With PET-OMat-S (machine-learned potential), we obtain for FeRh4AuGa2 (#123) ((001) plane strained biaxially by -1.5%) (remark: doubtful: it relaxed to a cell whose proportions differ from the given one's by over 8%) a total energy per atom referenced to zero strain of 1.709 meV/atom and an avg. in-plane stress (+ = tension) of -1.172 GPa.